DFT results

| Compound | Symmetry | Case | Method | Remark | Result |
|---|---|---|---|---|---|
| amorphous 1:1:2 indium-gallium-zinc oxide | - | O atom (bonded to 3 In and 1 Zn at 1.91 to 2.30 Å), no defects, quench #7 | DFT-r2SCAN | such values missed their lab check; a learned potential made the glass | ¹⁷O quadrupolar coupling constant C_Q -2.46 MHz; asymmetry parameter of the nuclear quadrupole interaction 0.23 |
| amorphous 5:1:6 indium-gallium-zinc oxide | - | O atom (neighbours Zn at 1.94 Å (which has 4 O), Zn at 1.96 Å (4 O), Zn at 1.99 Å (4 O), Zn at 2.00 Å (4 O)), defect-free quenched configuration #6, spectral broadening 1 eV, measured ZnO peak used as the energy calibration standard | r2SCAN with a full core hole | such values missed their lab check; a learned potential made the glass | E_onset (O K-edge, σ = 0.25 Mb) 532.23 eV; intensity-weighted mean energy of the O K-edge absorption (528–548 eV) 538.53 eV; location of the 1st of 3 maxima in the O K-edge absorption cross-section 534.9 eV; O K-edge absorption peak energy (2nd of 3 peaks) 537.2 eV; energy position of peak 3 of 3 in the O K-edge absorption spectrum 541.5 eV |
| initially bare Si0.5Ge0.5(100), with buckled dimers (p(2×2)), after adsorbing 13.1 Br per nm² | - | removal of one surface atom as GeBr2(g), 1.23 nm² cell | RPBE//r2SCAN+rVV10 | not checked against measurements; a rebuilt layer, which a real surface needn't reach; an upper bound; one random arrangement of the alloy | lowest-energy removal cost among the sites examined, any ligands taken off the surface -0.03 eV |
| cubic diamond (carbon) | - | Hᵢ–Mg_C pair, charge -1, Cs symmetry, local vibrational mode: the 3rd highest of 4, mostly of atoms other than the defect's H and Mg | DFT-r2SCAN | may depend on the cell's size and k-points | harmonic wavenumber 1381 1/cm; harmonic mode frequency ω (defect Mg as ²⁶Mg instead of ²⁴Mg) 1376 1/cm |
| N in-diffusion saddle point for the mixed Si–Ti termination of Ti₅Si₃(0001) | - | N adlayer at 4.2 atoms nm⁻², 2 per cell, its weakest-bound atom between the most stable site no deeper than 2.15 Å and the most stable site 2.15–4.3 Å deep, other adatoms left on the surface | rev-vdW-DF2 | - | N height above the topmost atoms of the clean surface -2.54 angstrom; nearest N–Ti separation 1.88 angstrom; shortest distance from this nitrogen atom to another nitrogen atom of the layer 3.27 angstrom; atoms-in-molecules (AIM) charge of nitrogen -1.46 e |
| a single Co adatom on Pt(111) under 1.5% of biaxial compression | - | - | r2SCAN+rVV10 | - | minimum adatom–Pt distance at the TS of the lowest-barrier hop 2.37 angstrom; adatom height at the transition state of the easiest hop, relative to the clean surface's outermost atom 1.85 angstrom; atoms-in-molecules (AIM) charge at the saddle point of the minimum-barrier hop 0.65 e; absolute Hirshfeld spin moment of the adatom at the saddle point of the easiest hop 2.44 μ_B |
| cubic trinickel silicide | Pm3̄m | point defect Mo_Si | DFT-r2SCAN | not checked against measurements | solution energy of Mo relative to bulk Mo and bulk Si 2.04 eV |
| amorphous Ga-Zn-O with Ga:Zn = 1:2 | - | Zn atom (bonded to 4 O; 3.95 Å from the defect) at interstitial H (charge -1; as H on metal; nearest metals Zn at 1.7 Å, Zn at 1.8 Å, Zn at 2.7 Å, Zn at 3.0 Å and Zn at 3.3 Å) | DFT-r2SCAN | not checked against measurements; a learned potential made the glass; usually not the lowest form at this charge; includes a lasting rearrangement of the glass; without the cell's charged background, about 0.2 eV higher per unit of positive charge; with the core hole its sign may differ | initial-state Zn 1s core-level binding energy shift relative to the Zn average in the defect-free film 0.10 eV; initial-state Zn 1s core-level shift (CLS) from the same atom's binding energy in the pristine structure 0.08 eV |
| tetragonal Nb₄N₃ | I4/mmm | bound Cl–vacancy pair, with the vacancy on the Nb site,, lowest in energy of the symmetry-distinct Nb sites, Cl coordination: 5 Nb + 8 N, incl. vacancy formation, reference states: gaseous Cl₂ for Cl, pure element for the removed Nb | RPBE on rescaled r2SCAN geometries | not checked against measurements | solution energy without ZPE correction 1.81 eV; zero-point-corrected dissolution energy (zero-point term from r²SCAN) 1.85 eV |
| cubic ordered Ga₀.₂₅Al₀.₇₅P | P4̄3m | point defect Ge_P, chemically ordered alloy | DD-RSH-CAM | this method missed its lab check on levels | emission FWHM at 300 K for electron capture in charge state 0 0.34 eV |
| NiCl adsorbed on Si-terminated NiSi2(111) precovered with 7.8 H per nm² | - | 1.15 nm² cell | rev-vdW-DF2 | an adsorbed state may be short-lived | q_ads (Bader) -0.71 e; change in surface work function after adsorption 0.78 eV; ω_max of the adsorbate (harmonic) 355 1/cm |
| wurtzite zinc monoxide | - | V_O–Ga_Zn pair, total magnetic moment 1 μB for q = +2 and 0 μB for q = +1 | DFT-HSE06 | one charge is never the lowest (negative U); the pair isn't bound at some charges | trap level E_t − E_v (2+/1+) 0.82 eV; trap depth E_c − E_t (2+/1+) 1.72 eV |
| amorphous InGaZnO₄ with a low mass density of 4.75 g cm⁻³ | - | O atom (neighbours In at 2.13 Å (which has 4 O), In at 2.13 Å (5 O), Zn at 2.17 Å (4 O), In at 2.27 Å (5 O); 2.28 Å from the defect) at an O vacancy (charge +2; the missing O was bonded to 3 In and 1 Ga; nearest metals In at 2.4 Å, In at 2.6 Å, Ga at 2.7 Å, In at 3.0 Å and Zn at 3.6 Å), 1 eV broadening, energies calibrated against the measured ZnO peak | r2SCAN with half a core hole | such values missed their lab check; a learned potential made the glass; the structure isn't a minimum in HSE06; includes a lasting rearrangement of the glass | E_onset (O K-edge, σ = 0.25 Mb) 531.23 eV; intensity-weighted mean energy of the O K-edge absorption (528–548 eV) 538.24 eV; location of the 1st of 3 maxima in the O K-edge absorption cross-section 533.0 eV; O K-edge absorption peak energy (2nd of 3 peaks) 536.9 eV; energy position of peak 3 of 3 in the O K-edge absorption spectrum 539.7 eV |
| aluminum(III) oxide | - | Al primary knock-on atom (PKA), corundum structure, PKA coordinated by 6 O, 190-atom supercell, T = 0 K, recoil direction about 3° from [0001] and 46° from the direction to a bonded neighbor, impact parameter 0.1 Å with the Al atom 2.6 Å ahead | r2SCAN molecular dynamics | not checked against measurements | stored energy of the relaxed damage for a recoil energy of 39.1 eV 2.30 eV |
| O vacancy near the a-Al₂O₃/monolayer-MoS₂ interface | - | at a depth of 1.5 Å in amorphous Al₂O₃ from interface 1, 3-fold coordinated by Al | HSE06+D3(BJ) | one site in one model; a charge may be bound only by the small cell | M_tot (spin) for charge state +1 1 μ_B; closest Al–Al distance across the vacancy at charge +1 3.17 angstrom; maximum Hirshfeld spin moment on a single atom (Al), charge state +1 0.38 μ_B |
| amorphous In-Ga-O with In:Ga = 1:1 | - | In atom (bonded to 5 O; 3.55 Å from the defect) at an O vacancy (charge +2; the missing O was bonded to 3 Ga; nearest metals Ga at 2.0 Å, Ga at 2.2 Å, Ga at 2.3 Å, Ga at 3.2 Å and In at 3.5 Å) | LAK on r2SCAN geometries | such values missed their lab check, which had only other elements; a learned potential made the glass | QCC C_Q for In-115 247 MHz |
| amorphous In-Ga oxide (In:Ga = 1:5) | - | O atom (bonded to 2 In and 2 Ga; 2.66 Å from the defect) at an O vacancy holding one H (charge +1; as H on metal; the missing O was bonded to 1 In and 2 Ga; nearest metals Ga at 2.0 Å, In at 2.1 Å, Ga at 3.0 Å, Ga at 3.1 Å and Ga at 3.6 Å) | DFT-r2SCAN | such values missed their lab check; a learned potential made the glass | ¹⁷O quadrupolar coupling constant C_Q -4.71 MHz; asymmetry parameter of the nuclear quadrupole interaction 0.36 |
| gas-phase abstraction MoHCp(CO)3 + CH3 → MoCp(CO)3 + CH4 | - | - | ωB97M-V//ωB97X-D3(BJ) | this method missed its lab check on activation energies | ΔH‡(298 K) relative to separated reactants on the doublet surface 1.3 kJ/mol |
| alpha-gallium mononitride | - | V_Ga–P_N pair, charge -3, atom: Ga with 3 N at 1.97 to 1.98 Å and 1 P at 2.23 Å, 2.2 Å from the defect | DFT-r2SCAN | - | Ga Bader charge q (ground state) 1.33 e; Ga Bader charge variation ΔQ with respect to the perfect lattice -0.28 e |
| P63mc phase of AlN incorporating 3.0×10²¹ C atoms per cm³ in place of 6.25% of its Al atoms | - | neutral dopant superlattice, lattice fixed at the undoped r2SCAN value, C_s site, without SOC | HSE06 on r2SCAN geometries | not checked against measurements | mean energy of the minority-spin C p level in the conduction band (above the valence band edge) 5.88 eV; bottom of the minority-spin C p level in the conduction band (above the valence band edge) 5.59 eV; top of the minority-spin C p level in the conduction band (above the valence band edge) 5.99 eV; filling of the minority-spin C p level in the conduction band 0.0 %; share on C of the minority-spin C p level in the conduction band 45 % |
| the aqueous half-reaction [WOCl(OH)3(H2O)]⁻ + H⁺ + e⁻ ⇌ [WCl(OH)4(H2O)]⁻ | - | - | ωB97M-V/C-PCM//B3LYP-D4 with no outer waters | the same calculation in ωB97M-V/SMD missed its lab check | E° vs SHE -0.85 V |
| W diffusion in bulk Ir | - | - | DFT-PBEsol | the same calculation in r2SCAN missed its lab check | ΔE_sub of W relative to the most stable W state there 0.00 eV; substitutional tungsten–iridium vacancy pair energy relative to the most stable tungsten state there 1.82 eV |
| bixbyite diindium trioxide | - | V_O–N_O pair, net spin moment: 1 μB for charge +2, 0 μB for charge +1, metastable defect configuration for charge +2 | DFT-r2SCAN | one charge is never the lowest (negative U); such energies were too low in their lab check | vertical emission energy for radiative electron capture at charge state +2 0.63 eV |
| monoclinic hafnium(IV) oxide | P2₁/c | Y_Hf–F_O pair, charge +1, spin 1/2, on the O site with 3 Hf at a mean 2.08 Å, about C1 symmetry, nucleus: Y with 6 O at 2.15 to 2.40 Å and 1 F at 2.23 Å, part of the defect, 2.4 Å from the atom with the most spin | DFT-HSE06 | the isotropic part lacks core polarization | ⁸⁹Y isotropic hyperfine coupling constant 1.05 MHz; ⁸⁹Y uniaxial hyperfine constant (A∥ − a_iso)/2 -1.06 MHz |
| interstitial O near the a-Al₂O₃/a-SiO₂ interface | - | interface 2, 0.9 Å deep in a-Al₂O₃, charge +2 with 4 Al neighbours, charge -2 with 4 Al neighbours, Fermi energy at the a-Al₂O₃ valence-band top, O₂-molecule reservoir | DFT-r2SCAN | one site in one model; the defect moves or rebonds away from this site; not checked against measurements | E_f (q = 0) 0.85 eV; E_f (q = -2) 1.92 eV |
| third transition state in the aqueous cleavage of the Si-C bond of SiF3-C≡CH (a cluster model of a low-k film, as made or after a plasma) by OH⁻ | - | 3 further explicit waters, etchant at 1 mol/L, associative path; at this point: 2 H transfers | ωB97M-V/SMD//B3LYP-D4 | - | partial charge on the central Si from IAO population analysis 2.09 e; IAO charge on the leaving C -0.54 e |
| B diffusion along the Σ13 symmetric tilt grain boundary of bcc W with boundary plane (431) and tilt axis [1̄11] | - | - | DFT-r2SCAN | this method missed its lab check | ΔE_sub of B relative to the most stable B state there 1.77 eV; energy of interstitial B above the most favourable B configuration there 0.00 eV |
| acetic acid adsorbed on bare 4H-SiC(11-20) | - | coverage 0.93 per nm², reacted: split into C2H3O2 (on C and Si) and H (on C), 1 O-H bond opened | RPBE-D3//r2SCAN+rVV10 | the same calculation in r2SCAN+rVV10 missed its lab check; other products may be lower | energy change on reactive adsorption of the gas-phase molecule (negative if exothermic) -4.61 eV |
| GeSe₂ (amorphous) | - | one HF molecule, at the bottleneck of one simulation cell, centered 2.07 Å from the nearest atom of the unperturbed glass, shortest guest–host contact H···Se 2.05 Å | r2SCAN+rVV10 | not checked against measurements; a learned potential made the glass; a lower path may be missing | bottleneck energy of the easiest permeation path through the glass, relative to the permeant in vacuum 0.15 eV; E_a for diffusion (highest transition state on the easiest route through the glass vs. the most stable site) 0.62 eV; ZPVE contribution to the permeation energy barrier 0.04 eV |
| (2×1)-reconstructed Si(100) surface with each dimer atom capped by a single H | - | band of the bend of SiH bonded to three Si (the lower in wavenumber of 2 such; 7 modes per cell) at the reacting site after the step Si-H* + Ir(acac)3 → Si-Ir(acac)2* + Hacac, 1.2 nm² surface cell | DFT-PBEsol | not checked against measurements; the product may have lower forms | absolute IR intensity A per cell (E-field perpendicular to the surface) 0.8 km/mol |
| the reaction 3 Al(CH3CH(CH2)CH3)3(g) + Ni(CH2CHCH2)2(g) → NiAl(s) + 2 Al(CH3CH(CH2)CH3)2(CH2CHCH2)(g) + 5 CH3C(CH2)CH3(g) + 5/2 H2(g) | - | - | ωB97M(2) with measured sublimation enthalpies and rev-vdW-DF2's formation energy of the solid | the same calculation in ωB97M-V missed its lab check | reaction enthalpy at 298 K 2.54 eV |
| trigonal niobium subnitride | P3̄1m | point defect Ge_Nb, chemical potentials bounded by the elemental phases or spontaneous vacancy formation, competing compounds not considered | PBEsol on r2SCAN geometries | not checked against measurements | Ge impurity formation energy in the Nb-rich limit, referenced to bulk Ge 2.86 eV; Ge impurity formation energy in the N-rich limit, referenced to bulk Ge 1.25 eV |